Simulation summary

[r²SCAN+rVV10] tetragonal Zn2Ga2Te3 [No. 141], (103) surface: E_surf = 0.57 J m-2
[r²SCAN+rVV10] Dy9S8F11 [Imm2], (100) surface: E_surf = 1.14 J m-2
[DFT (r2SCAN)] monoclinic Ra2BaNb2O8 [No. 15], (311) surface: E_surf = 0.58 J m-2
[DFT (r2SCAN)] monoclinic SrCa6Pd3O12 [No. 5], (11-1) surface: E_surf = 0.95 J m-2
[DFT (r2SCAN)] rhombohedral Fe8Sn [No. 148], (5-4-13) surface: E_surf = 2.22 J m-2
[r²SCAN+rVV10] monoclinic Ag2HgSiSe3S [No. 8], (11-1) surface (remark: perhaps lowered by a distortion): E_surf = 0.42 J m-2
[r²SCAN+rVV10] rhombohedral SnONH [No. 160], (01-18) surface (remark: may be polar): E_surf = 1.06 J m-2
[DFT (r2SCAN)] tetragonal ordered In0.25Al0.75As [No. 121], (211) surface: E_surf = 0.94 J m-2
[r²SCAN+rVV10] monoclinic AlPO4 (aluminum phosphate) [No. 4], (001) surface: E_surf = 1.41 J m-2
[r²SCAN+D4] rhombohedral GeBr2 (germanium dibromide) [No. 166], (01-18) surface (remark: perhaps lowered by a distortion): E_surf = 0.08 J m-2
[DFT (r2SCAN)] Pb2SnGeTe4 [Cm], (11-3) surface: E_surf = 0.21 J m-2
[DFT (r2SCAN)] tetragonal HfZrIr2Sb2 [No. 115], (101) surface (remark: may be polar): E_surf = 1.81 J m-2
[DFT (r2SCAN)] tetragonal ordered In0.25Ga0.75N [No. 121], (111) surface (remark: may be polar): E_surf = 2.34 J m-2
[DFT (r2SCAN)] ilmenite-type nickel titanate, (0001) surface: E_surf = 1.13 J m-2
[r²SCAN+rVV10] hexagonal ZrPd2Be3 [No. 191], (20-21) surface: E_surf = 2.26 J m-2
[DFT (r2SCAN)] cubic Al4GeAs3 [No. 215], (111) surface: E_surf = 0.70 J m-2
[r²SCAN+rVV10] cubic Cu3Ge5P6 [No. 217], (211) surface (remark: may be polar): E_surf = 1.07 J m-2
[DFT (r2SCAN)] monoclinic Hg2Ge2AsP3 [No. 5], (201) surface: E_surf = 0.55 J m-2
[DFT (r2SCAN)] cubic NiCuBe2 [No. 225], (110) surface, non-spin-polarized: E_surf = 2.11 J m-2
[DFT (r2SCAN)] cubic Li6ScGaN4 [No. 199], (111) surface (remark: may be polar): E_surf = 1.03 J m-2
[DFT (r2SCAN)] antiperovskite Sc3InN [No. 221], (100) surface: E_surf = 1.46 J m-2
[DFT (r2SCAN)] hexagonal RbYTe2 [No. 194], (0001) surface: E_surf = 0.40 J m-2
[DFT (r2SCAN)] hexagonal CaNd3Sc4Te8 [No. 186], (10-10) surface: E_surf = 0.58 J m-2
[r²SCAN+U] rhombohedral Mg3NiSi2O8 [No. 166], (10-11) surface: E_surf = 2.03 J m-2
[r²SCAN+rVV10] hexagonal KBeAs [No. 194], (11-23) surface: E_surf = 0.68 J m-2
[DFT (r2SCAN)] Zn9Ga4Te11 [Pm], (31-1) surface: E_surf = 0.34 J m-2
[DFT (PBEsol)] Zr3NbN2 [Amm2], (013) surface: E_surf = 2.34 J m-2
[DFT (r2SCAN)] monoclinic Gd3AlTa4O12 [No. 6], (001) surface: E_surf = 1.44 J m-2
[DFT (PBEsol)] L21 Cu2HfAl, (111) surface: E_surf = 2.11 J m-2
[DFT (PBEsol)] monoclinic Ti3VN3 [No. 8], (001) surface: E_surf = 2.45 J m-2
[DFT (r2SCAN)] tetragonal Tc5Si3 [No. 140], (321) surface: E_surf = 2.43 J m-2
[DFT (r2SCAN)] Cu2ZnSnSeS3 [P1], (10-1) surface: E_surf = 0.48 J m-2